Q: What does r2SCAN+SOC give for trigonal Ga2Au2CaSr(11-20) surface in P-3m1 (thickness t = 9.1 Å)?
A: The electron work function is 3.31 eV.